According to r2SCAN+rVV10, rutile TiO2 with 1 Ti replaced by Hf in a supercell of 8 formula units ((110) thin film commensurately strained to MoO2, film space group Cm) (remark: not checked against measurements; for one orientation of the dopants) has an effective coordination number of Hf of 5.9, a largest displacement of Hf from its ideal site of 0.08 Å and a largest displacement of O from its ideal site of 0.13 Å.
According to HSE06 on r2SCAN geometries, an In atom (bonded to 6 O; 3.39 Å from the defect) at interstitial H (charge +1; as a hydroxyl; nearest metals Ga at 2.4 Å, Zn at 2.4 Å, In at 3.1 Å, Ga at 3.3 Å and Ga at 3.3 Å) in amorphous InGaZnO4 of low density (5.24 g/cm³) (remark: such values missed their lab check, which had only other elements; a learned potential made the glass) has a quadrupole coupling C_Q of ¹¹⁵In of 195 MHz.
At the RPBE ΔSCF on r2SCAN+rVV10 geometries level, a surface Mo atom (bonded to 10 Mo, and to Mo of the adsorbate; level with the adsorbate-free surface's top heavy atom) beside reacted Mo(NtBu)2(NMe2)2 (split into C10H24MoN3 (on Mo) and C2H6N (on Mo)) on bare Mo(110) (coverage 0.65 per nm²) (remark: its lab check passed, but had no case like this; other products may be lower) shows a core-level Mo 3d5/2 binding energy (from the Fermi level, calibrated to one measured line) of 227.71 eV and a core-level Mo 3d5/2 binding-energy shift (relative to the substrate's own line) of -0.19 eV.
At the ωB97X-D3(BJ) level, gaseous SiF3(OMe) (name: trifluoro(methoxy)silane) shows a zero-point energy of 1.431 eV.
At the r2SCAN+rVV10 level, atomic H adsorbed on hydroxylated monoclinic HfO2(-111), with 2.3 terminal OH and 2.3 bridging OH per nm² (adsorbate density 0.76 nm^-2) (remark: not checked against measurements; a bond of the surface opens) shows an adsorption energy (negative if bound) of -0.80 eV and an adsorption energy (against half a free H2 molecule) of 1.54 eV.
At the r2SCAN + Boltzmann transport with a constant relaxation time level, hexagonal Cu9Mg2La [P63/mmc, No. 194] (after r2SCAN structural relaxation) (remark: this method missed its lab check on Hall coefficients for a constant mean free path) shows an ordinary weak-field Hall coefficient at 295 K (negative if electron-like) (field along a) of 3.45 ×10⁻¹⁰ m³/C, an ordinary weak-field Hall coefficient at 295 K (negative if electron-like) (field along c) of -4.65 ×10⁻¹⁰ m³/C and an ordinary weak-field Hall coefficient at 295 K (negative if electron-like) (averaged over directions) of 0.749 ×10⁻¹⁰ m³/C.
According to r2SCAN+rVV10, one Rh atom on free-standing pristine monolayer 1H-MoS2, at 2% biaxial tension (at the relaxed adatom position) (remark: this method missed its lab check) has a distance from the sheet's mid-plane of 2.68 Å.
According to RPBE//rev-vdW-DF2, splitting of CHCC* into co-products CH* and C2* on the (111) face of copper (remark: not checked against measurements) has a reaction energy (each species adsorbed separately) of 1.10 eV.